amorphous In-Ga oxide (In:Ga = 1:2), In atom (neighbours O at 2.06, 2.07 and 2.10 Å; H at 1.72 Å; nearest metal Ga at 2.89 Å; 1.72 Å from the defect) at interstitial H (charge -1; as H on metal; nearest metals In at 1.7 Å, In at 2.3 Å, Ga at 3.0 Å, In at 3.1 Å and Ga at 3.1 Å); LAK ΔSCF on r2SCAN geometries (remark: not checked against measurements; a learned potential made the glass; usually not the lowest form at this charge; without the cell's charged background, about 0.2 eV higher per unit of positive charge); In 3d core-level binding energy shift relative to the In average in the defect-free film: 0.14 eV
zinc-blende ZnSe (F-43m), In on Zn's site next to N on Se's site, charge 0, atom: In with 1 N at 2.12 Å and 3 Se at 2.64 to 2.65 Å, part of the defect; r2SCAN ΔSCF (remark: such values missed their lab check, which had only other elements); In 3d core-level binding energy shift relative to substitutional In on the Zn site in charge state +1: -0.59 eV; initial-state In 3d binding-energy shift with respect to the In_Zn defect with charge +1: -0.66 eV; final-state component of the In 3d CLS (vs. In_Zn with q = +1): 0.07 eV
amorphous In-Ga-Zn oxide (In:Ga:Zn = 1:1:4), metal with a share of the trapped electrons at an O vacancy holding one H (charge -1; with two electrons trapped on metals); r2SCAN ΔSCF (remark: not checked against measurements; a learned potential made the glass; without the cell's charged background, about 0.2 eV higher per unit of positive charge; most sites may ionize in a larger cell; some sites include a lasting rearrangement of the glass; most sites are probably less stable than at charge +1); In 3d core-level shift (CLS) averaged over 15 In sites and referenced to the mean In binding energy in the defect-free film: -0.51 eV; lowest shift in In 3d core-electron binding energy (ΔCEBE) among 15 indium sites, measured from the indium mean in the defect-free film: -0.98 eV; ΔBE(In 3d) relative to the In mean in the defect-free film (max of 15 In sites): -0.01 eV; In 3d ⟨ΔEb⟩ over the 5 sites with bonds to 3 O (zero at the mean In binding energy of the film without defects): -0.50 eV; In 3d ⟨ΔEb⟩ over the 7 sites with bonds to 4 O (zero at the mean In binding energy of the film without defects): -0.57 eV; Zn 2p core-level shift (CLS) averaged over 14 Zn sites and referenced to the mean Zn binding energy in the defect-free film: 0.02 eV
amorphous InZnO_x (In/Zn = 5/1), In atom (with a share of the trapped electrons; neighbours O at 2.10, 2.25, 2.25, 2.44 and 2.44 Å; nearest metal In at 2.78 Å; 3.85 Å from the defect) at interstitial H (charge -1; as a hydroxyl; nearest metals In at 2.7 Å, In at 2.7 Å, In at 2.9 Å, In at 3.3 Å and In at 3.3 Å); r2SCAN ΔSCF (remark: not checked against measurements; a learned potential made the glass; metals trap two of the electrons, and in HSE06 such forms are almost never as stable as charge +1; includes a lasting rearrangement of the glass; without the cell's charged background, about 0.2 eV higher per unit of positive charge); In 3d core-level binding energy shift relative to the In average in the defect-free film: -0.13 eV
a-In–Ga–Zn–O with cation ratio In:Ga:Zn = 3:1:1, In atom (with a share of the trapped electrons; neighbours O at 2.14, 2.14 and 2.17 Å; nearest metal Ga at 2.65 Å; 1.52 Å from the defect) at an O vacancy (charge 0; the missing O was bonded to 1 In and 2 Ga; nearest metals In at 1.5 Å, Ga at 1.6 Å, Ga at 2.4 Å, Zn at 2.7 Å and In at 3.4 Å); LAK ΔSCF on r2SCAN geometries (remark: not checked against measurements; a learned potential made the glass); In 3d core-level binding energy shift relative to the In average in the defect-free film: -0.03 eV
a-In–Ga–Zn–O with cation ratio In:Ga:Zn = 3:2:1, In atom (with a share of the trapped electrons; neighbours O at 2.17, 2.19, 2.26, 2.29 and 2.35 Å; nearest metal In at 2.95 Å; 2.68 Å from the defect) at interstitial H (charge -1; as a hydroxyl; nearest metals Ga at 2.4 Å, Ga at 2.5 Å, Zn at 2.5 Å, In at 2.7 Å and In at 2.7 Å); HSE06 ΔSCF on r2SCAN geometries (remark: not checked against measurements; a learned potential made the glass; it may ionize in a larger cell; metals trap two of the electrons, and in HSE06 such forms are almost never as stable as charge +1; without the cell's charged background, about 0.2 eV higher per unit of positive charge); In 3d core-level binding energy shift relative to the In average in the defect-free film: -0.47 eV
a-InGaZnO4 (low density, 5.24 g/cc), In atom (with a share of the trapped electrons; neighbours O at 2.10, 2.20, 2.25 and 2.63 Å; nearest metal In at 2.83 Å; 4.36 Å from the defect) at interstitial H (charge -1; as a hydroxyl; nearest metals Zn at 2.5 Å, Zn at 2.6 Å, In at 2.8 Å, Ga at 2.9 Å and Zn at 3.1 Å); r2SCAN ΔSCF (remark: not checked against measurements; a learned potential made the glass; the structure isn't a minimum in HSE06; metals trap two of the electrons, and in HSE06 such forms are almost never as stable as charge +1; without the cell's charged background, about 0.2 eV higher per unit of positive charge); In 3d core-level binding energy shift relative to the In average in the defect-free film: 0.00 eV
bixbyite-In2O3(001)/a-Al2O3 heterostructure, In atom (bonded to 5 O at 2.06 to 2.22 Å and 1 Cl at 2.45 Å; bonded to the added Cl; 4.0 Å into the bixbyite In2O3 from the interface) at an O vacancy with added Cl (charge +1; 2.5 Å into the bixbyite In2O3 from the interface) in a stack; HSE06 ΔSCF (remark: atoms' shifts narrowly missed their lab check; one small model of the interface; includes a wider rearrangement of the stack); core-level In 3d binding-energy shift (relative to the mean line inside the bixbyite In2O3 without the defect): 0.56 eV
a-In–Ga–Zn–O with cation ratio In:Ga:Zn = 5:1:3, In atom (with a share of the trapped electrons; neighbours O at 2.17, 2.20, 2.34, 2.41 and 2.56 Å; nearest metal In at 3.03 Å; 1.94 Å from the defect) at an O vacancy (charge 0; the missing O was bonded to 2 In, 1 Ga and 1 Zn; nearest metals In at 1.7 Å, In at 1.9 Å, Zn at 2.6 Å, Ga at 3.2 Å and Ga at 3.3 Å); r2SCAN ΔSCF (remark: not checked against measurements; a learned potential made the glass); In 3d core-level binding energy shift relative to the In average in the defect-free film: -0.09 eV
amorphous In-Zn oxide (In:Zn = 1:3), In atom (neighbours O at 2.08, 2.09, 2.17, 2.26, 2.28 and 2.28 Å; nearest metal Zn at 3.01 Å; 2.67 Å from the defect) at interstitial H (charge +1; as a hydroxyl; nearest metals Zn at 2.4 Å, Zn at 2.5 Å, In at 2.6 Å, In at 2.7 Å and In at 2.7 Å); LAK ΔSCF on r2SCAN geometries (remark: not checked against measurements; a learned potential made the glass; without the cell's charged background, about 0.2 eV higher per unit of positive charge); In 3d core-level binding energy shift relative to the In average in the defect-free film: -0.23 eV
bixbyite indium(III) oxide (Ia-3, No. 206), nearest-neighbor Ga_In–V_In pair, charge -1, on the In site with 6 O at 2.13 to 2.23 Å, atom: In with 5 O at 2.05 to 2.22 Å, 3.4 Å from the defect; PBEsol ΔSCF on r2SCAN geometries (remark: such values missed their lab check, which had only other elements); In 3d XPS chemical shift vs. the equivalent site in the defect-free crystal: -0.22 eV; In 3d core-level shift with respect to the site-averaged pristine bulk value: -0.21 eV